First-principles data

With HSE06 ΔSCF on r2SCAN+rVV10 geometries, we obtain for a C atom (in C8H23OSb2Si2; bonded to 3 H and Si; one of 6 alike) of the adsorbed product of the step O-Sb(OEt)2* + Sb(SiMe3)3 → O-Sb(OEt)(Sb(SiMe3)2)* + SiMe3(OEt) (earlier: Sb(OEt)3 binds at O-H and loses OEt as EtOH) on α-cristobalite SiO2(101) with 4.9 Q³ silanols/nm² (at a coverage of 0.61/nm²) (remark: not checked against measurements; the product may have lower forms; less sure, as electrons probably drifted into a level that the hole pulls down) a core-level C 1s binding-energy shift (relative to C bonded to 3 H and Si in gaseous Sb(SiMe3)3) of 0.32 eV.